DFT results

Calculations on the reaction WO2Cl2(g) + 5 SiH3N(CH3)2(g) → WSi2(s) + 5 CH3NCH2(g) + SiCl2(g) + 2 SiO(g) + 10 H2(g) with ωB97M(2) with measured sublimation enthalpies and rev-vdW-DF2's formation energy of the solid (remark: the same calculation in ωB97M-V missed its lab check) yield an enthalpy of reaction at 298 K of 8.95 eV.
With CCSD(T) with measured sublimation enthalpies, we obtain for the reaction Ru(Me-amd)2(CO)2(g) + 4 HCOOH(g) → Ru(s) + 4 HCN(g) + 10 CO(g) + 11 H2(g) (Me-amd: N,N'-dimethylacetamidinate) an enthalpy of reaction at 298 K of 12.19 eV.
Calculations on the reaction 1/2 [RhCl(CO)2]2(g) + 1/3 H2(g) → Rh(s) + 2 CO(g) + 2/3 HCl(g) + 1/3 Cl(g) with CCSD(T) with measured sublimation enthalpies yield an enthalpy of reaction at 298 K of 1.61 eV.
Calculations on the reaction Rh(acac)3(g) + AlI3(g) + 12 H2(g) → RhAl(s) + 15/2 C2H4(g) + 6 H2O(g) + 3 HI(g) (acac: acetylacetonate) with ωB97M(2) with measured sublimation enthalpies and rev-vdW-DF2's formation energy of the solid (remark: the same calculation in ωB97M-V missed its lab check) yield an enthalpy of reaction at 298 K of 1.36 eV.
With ωB97M(2) with measured sublimation enthalpies, we obtain for the reaction MoCl5(g) + 5/4 Si2H6(g) → Mo(s) + 5/2 SiCl2(g) + 15/4 H2(g) (remark: the same calculation in ωB97M-V missed its lab check) an enthalpy of reaction at 298 K of -0.99 eV.
With ωB97M-V with measured sublimation enthalpies and rev-vdW-DF2's formation energy of the solid, we obtain for MoCl5(g) + 13/2 SiHCl3(g) → MoSi2(s) + 9/2 SiCl4(g) + 13/2 HCl(g) (remark: this method missed its lab check) an enthalpy of reaction at 298 K of -1.40 eV.
Calculations on the reaction 2 Ni(dmap)2(g) + 2 SiCl4(g) → Ni2Si(s) + 2 CH3N(CH3)CH2C(CH3)O(g) + 2 CH3NCH2(g) + SiCl2(g) + 3 C2H2(g) + 6 HCl(g) + 2 H2O(g) (dmap: 1-dimethylamino-2-propoxide) with ωB97M-V with measured sublimation enthalpies and rev-vdW-DF2's formation energy of the solid (remark: this method missed its lab check) yield an enthalpy of reaction at 298 K of 13.78 eV.
With ωB97M(2) with measured sublimation enthalpies, we obtain for the reaction Ir(acac)(CO)2(g) + 1/2 chd(g) → Ir(s) + Hacac(g) + 1/2 C6H6(g) + 2 CO(g) (Hacac: acetylacetone (enol), acac: acetylacetonate, chd: 1,3-cyclohexadiene) (remark: the same calculation in ωB97M-V missed its lab check) an enthalpy of reaction at 298 K of 1.10 eV.